{"formula": "cubic KCaCl3", "sg": "Pm-3m, #221", "xc": "a fit to the RPA's screening (on r2SCAN's bands)", "inverse range of the screening [Å⁻¹]": 1.24}
{"formula": "tetragonal Rb2SeCl4", "sg": "P4/mmm, #123", "xc": "a fit to the RPA's screening (on r2SCAN's bands)", "inverse range of the screening [Å⁻¹]": 1.21}
{"formula": "tetragonal Sr2AtIF2", "sg": "P4mm, #99", "xc": "a fit to the RPA's screening (on r2SCAN's bands)", "inverse range of the screening [Å⁻¹]": 1.24}
{"formula": "trigonal SnB2O3F2", "sg": "P31m, #157", "xc": "a fit to the RPA's screening (on r2SCAN's bands)", "inverse range of the screening [Å⁻¹]": 1.44}